{"formula": "In₂O₃(111) (bixbyite, fluorinated, bridging F at 3.4 nm⁻²)", "case": "C atom (in C5HF6O2; bonded to 3 F and C; one of 2 alike) of reacted hexafluoroacetylacetone (enol) (split into C5HF6O2 (on In) and H (on O)), coverage 0.56 per nm²", "xc": "r²SCAN+rVV10", "remark": "other products may be lower", "shortest C–F bond length [Å]": 1.33, "d_max(C–F) [Å]": 1.35, "length of the C–C bond [Å]": 1.54, "vertical position with respect to the top non-H surface atom prior to adsorption [Å]": 2.5}
{"formula": "clean (100) surface of germanium with p(2×2) ordering of buckled dimers", "case": "C atom (bonded to 3 F and C; one of 2 alike) of intact adsorbed hexafluoroacetylacetone (enol), coverage 0.78 per nm²", "xc": "r²SCAN+rVV10", "shortest C–F bond length [Å]": 1.34, "d_max(C–F) [Å]": 1.35, "length of the C–C bond [Å]": 1.52, "vertical position with respect to the top non-H surface atom prior to adsorption [Å]": 2.0}
{"formula": "bare β-Si3N4(0001)", "case": "C atom (in C5HF6O2; bonded to 3 F and C; one of 2 alike) of reacted hexafluoroacetylacetone (enol) (split into C5HF6O2 (on N and Si) and H (on N)), coverage 0.67 per nm²", "xc": "r²SCAN+rVV10", "remark": "the surface is metastable, as it has a lower form; other products may be lower", "shortest C–F bond length [Å]": 1.33, "d_max(C–F) [Å]": 1.36, "length of the C–C bond [Å]": 1.56, "vertical position with respect to the top non-H surface atom prior to adsorption [Å]": 2.1}